Simulation summary

ordered InAl₁.₅Ga₁.₅NAs₃ (C2) was studied in PBE, where its mean Ga NN distance equals 2.151 angstrom and its mean Al NN distance equals 2.075 angstrom.